Calculated properties

When Al$_2$GaBN$_4$ [I$\bar{4}$2m, tetragonal] is calculated with vdW-DF2, the atomic volume is 9.9 Å3/atom.
We ran PBEsol on InB$_3$N$_4$ [P$\bar{4}$3m, cubic] (-1% isotropic strain within the (111) plane) and found that its atomic volume is 7.9 Å3/atom.
When Ti$_2$ZrHfS$_8$ [P3m1, trigonal] is calculated with LC-ωPBE, the calculated lowest direct bandgap is 5.662 eV.
When BiSrRaAsO$_6$ [R3, rhombohedral] is calculated with HSE06, the calculated VBM–CBM gap is 2.70 eV.
We ran PBEsol on Hg$_3$MgS$_2$SeTe [Cm, monoclinic] and found that its ΔE$_f$ is -0.40 eV/atom.
When ZrBaS$_3$ [C2/m, monoclinic] is calculated with PBEsol (remark: without LO-TO splitting), the top zone-centre optical mode is 360 1/cm.
When Cu$_3$Mg$_2$P [R$\bar{3}$m, rhombohedral] is calculated with HSE06, the lowest optical phonon frequency at Γ (imaginary shown as negative) is 98.46 1/cm.
We ran BEEF-vdW on SnNi$_6$V [P4/mmm, tetragonal] and found that its atomic volume is 12.3 Å3/atom.
When In$_3$Sc$_2$YS$_6$ [C2/m, monoclinic] is calculated with r²SCAN+rVV10, the harmonic average of the effective mass of holes over crystal directions is 0.288 m_0.
When Nb2GaC MAX phase [P63/mmc] (+1.2% biaxial strain in the (11-20) plane) is calculated with r2SCAN, the lowest optical phonon frequency at Γ (imaginary shown as negative) is 79.48 1/cm.
When Ga$_2$Pt$_2$ScMg [P$\bar{3}$m1, trigonal] is calculated with PET-MAD-S 1.6 (machine-learned potential) (remark: without LO-TO splitting), the top zone-centre optical mode is 311 1/cm.
We ran vdW-DF-cx on PbSrP [P4/nmm, tetragonal] and found that its DOS near E$_F$ (about ±0.2 eV) is 0.258 states/eV per atom.
When CuK$_4$CsO$_2$Se [P4/mmm, tetragonal] (uniaxially strained by +1.5% along [001]) is calculated with PBEsol+D3, the energy difference ΔE with respect to the unstrained lattice is 1.046 meV/atom and the uniaxial stress (+ tensile, − compressive) is 0.796 GPa.
When InZnRuZr [F$\bar{4}$3m, cubic] is calculated with HSE06, the calculated VBM–CBM gap is 0.00 eV.
We ran PET-OMAD-S (machine-learned potential) on theta-Al$_2$O$_3$ (external pressure of 1.5 GPa) and found that its isotropic average of the lattice thermal conductivity tensor at 300 K is 36.47 W/(m K) and its mean phonon thermal conductivity κ$_{ph}$ at 300 K, excluding phonon-isotope scattering is 36.53 W/(m K). In experiments on Al2O3 (R-3c) at ambient pressure, the thermal conductivity is 0.29 W/(cm K) (ceramic, sintered).
When K2Li2TiTe4 [C222] is calculated with HSE06, the calculated lowest direct bandgap is 1.851 eV.
We ran GFN1-xTB (tight binding) on Sn$_3$Ge$_8$Si [P3m1, trigonal] (shear strain of +6.75% between the [11$\bar{2}$0] and [0001] directions) (remark: without LO-TO splitting) and found that its top zone-centre optical mode is 318 1/cm.
We ran HSE06 on AgPtW$_6$ [Pm$\bar{3}$, cubic] and found that its DOS near E$_F$ (about ±0.2 eV) is 0.667 states/eV per atom.
When ZnMg$_2$STe$_2$ [Imm2, orthorhombic] is calculated with r2SCAN, the ΔE$_f$ is -1.00 eV/atom.
When Mn$_2$La$_2$O$_3$Te$_2$ [I4/mmm, tetragonal] (using the La$_2$Mn$_2$O$_3$Se$_2$ cell parameters) is calculated with PBEsol+DMFT, the maximum PM-phase persistent d-shell moment is 4.722 μB and the max. instantaneous d moment is 4.752 μB.
When Mn$_3$MgSeTe$_3$ [C2, monoclinic] is calculated with PET-OMat-S (machine-learned potential), the atomic volume is 31.1 Å3/atom.
We ran r2SCAN on Cd2HgZnS4 [P-4m2] (on the lattice of Cd2HgZnSe4) and found that its average nearest-neighbor distance is 2.588 angstrom and its mean bond length between the S site and its 4 nearest neighbours is 2.612 angstrom.
When Hg7Se6Te [R3m] is calculated with HSE12, the calculated VBM–CBM gap is 0.00 eV.
When AgCdScY [P4mm, tetragonal] is calculated with PBEsol, the incompressibility is 75 GPa.
We ran HSE12s on Nb$_2$Pd$_3$O$_8$ [P$\bar{1}$, triclinic] (remark: doubtful) and found that its harmonic average of the effective mass of holes over crystal directions is 1.634 m_0.
We ran PBEsol on tetragonal CsN$_3$ and found that its atomic volume is 21.1 Å3/atom.
When InAgSeTe [I2$_1$2$_1$2$_1$, orthorhombic] is calculated with PBEsol, the ΔE$_f$ is -0.28 eV/atom.
When GaLiCl$_4$ [I$\bar{4}$, tetragonal] is calculated with HSEsol, the atomic volume is 27.0 Å3/atom.
We ran EAM (force field) on full-Heusler TaFe2Al [Fm-3m] (+2.4% biaxial strain in the (110) plane) and found that its atomic volume is 13.9 Å3/atom.
When PdTa$_2$ [Fmmm, orthorhombic] is calculated with r2SCAN (remark: without LO-TO splitting), the top zone-centre optical mode is 175 1/cm.
When rock-salt SnSe (uniaxially strained by -3% along [111]) is calculated with LDA, the lowest optical phonon frequency at Γ (imaginary shown as negative) is 41.34 1/cm.
We ran TASK on BiSbO$_3$ [Pna2$_1$, orthorhombic] and found that its calculated VBM–CBM gap is 3.73 eV.